Computed values

We ran DFT (PBE) on ZrTa3Si2 [Pmc21] (+1.5% biaxial strain in the (001) plane) and found that its longest Zr bond length in the first coordination shell is 3.433 Å and its relative change in the (001) interplanar spacing is -1.159 %.
When PtS2 [P-3m1] (+1% biaxial strain in the (0001) plane) is calculated with PBE+D3(BJ), the relative change in the (0001) interplanar spacing is -1.516 %.
We ran DFT (PBEsol) on rhombohedral TaV₂MoSe₆ [R3, no. 146] (remark: doubtful) and found that its electronic DOS in a window of about ±0.2 eV centered on the Fermi energy is 0.498 states/eV per atom and its maximum local spin moment is 1.888 Bohr magnetons.
We ran MACE-MPA-0 (machine-learned potential) on cubic Cs₂CuF₆ [Fm-3m, no. 225] (-3% uniaxial strain along [111]) and found that its E_strain is 1.231 meV/atom and its uniaxial stress (+ tensile, − compressive) is -0.536 GPa.
We ran r2SCAN meta-GGA on monoclinic Ni₄SiGe₃ [Pm, no. 6] (+2% uniaxial strain along [010]) and found that its average volume per atom is 13 Å^3/atom.
When trigonal TaNb₂N₃ [P-3m1, no. 164] is calculated with DFT-LDA, the electronic DOS in a window of about ±0.2 eV centered on the Fermi energy is 0.458 states/eV per atom.
We ran vdW-DF-cx on MgCu3O4 [P-43m] and found that its magnetic moment per atom is 0.3 μB/atom.
When hexagonal Pd₆GeSi₂ [P-62m, no. 189] is calculated with MACE-MPA-0 (machine-learned potential), the average volume per atom is 15 Å^3/atom.
When tetragonal VWO₅ [I4mm, no. 107] (at 9 GPa) is calculated with r2SCAN+SOC, the average volume per atom is 15 Å^3/atom.
When DyFeCo4 [P-6m2] (+1% biaxial strain in the (0001) plane, other dimensions held) is calculated with DFT (PBEsol), the magnetic moment per atom is 2.1 μB/atom.
We ran DFT (PBEsol) on trigonal CaZnO₂ [P3m1, no. 156] (+2% biaxial strain in the (0001) plane) and found that its E_strain is 7.381 meV/atom and its avg. in-plane stress (+ = tension) is 5.238 GPa.
We ran HSE06@PBE on TlGa2AlP4 [Pm] and found that its calculated band-gap energy is 1.4 eV.